Computed values

r²SCAN+D3(BJ) predicts that Sn<sub>S</sub> in 2H-tantalum(IV) sulfide (P6<sub>3</sub>/mmc) (x_Sn = 25%) (remark: doubtful) has a unit-cell parameter c of 12.37 Å and a ΔV/V (per-atom volumes) of -0.952 %.
DFT (PBEsol) predicts that Cu3BiTe4 (Fmm2) has a unit-cell parameter c of 12.07 Å, a mass density of 6.796 g/cm^3, a mean nearest-neighbour (NN) spacing of 2.582 Å and a mean separation ⟨d⟩ between bismuth and its 4 closest neighbors of 2.943 Å.
DFT (r2SCAN) gives Cl<sub>S</sub> (site 4 of 4) in CdZn<sub>5</sub>S<sub>6</sub> (R3) (1 out of 12) (remark: doubtful) a unit-cell parameter c of 19.06 Å.
r²SCAN+D3(BJ) predicts that Lu substituting for Sb in Sb2Se2Te (R-3m) (1 in 14) (remark: doubtful) has a unit-cell parameter c of 29.59 Å.
r²SCAN+rVV10 predicts that Ge<sub>Se</sub> in trigonal elemental selenium (x_Ge = 11.1%) has a unit-cell parameter c of 5.121 Å, a mean dopant-site bond length (CN = 2) of 2.510 Å and a ΔV/V (per-atom volumes) of -8.393 %.
DFT (r2SCAN) gives Ge<sub>Al</sub> (next to 2 Al, 6 Co and 4 Ni) in CoNiAl (I4<sub>1</sub>md) (x_Ge = 25%) (remark: doubtful: two programs disagree under PBEsol) a unit-cell parameter c of 22.30 Å.
hybrid DFT (HSE06) gives Cl<sub>O</sub> (2-fold site) in MnHfAs<sub>2</sub>O<sub>8</sub> (I-4m2) (1 out of 24) (remark: not the ground state) a unit-cell parameter c of 6.174 Å, an average distance from the dopant site to its nearest neighbor of 2.391 Å and a ΔV/V (per-atom volumes) of 3.730 %.
r²SCAN+rVV10 gives As<sub>Se</sub> (next to 3 Ti) in TiMoSe<sub>2</sub>Te<sub>2</sub> (P3m1) (1 out of 8) (remark: doubtful: two programs disagree under rev-vdW-DF2) a unit-cell parameter c of 13.40 Å.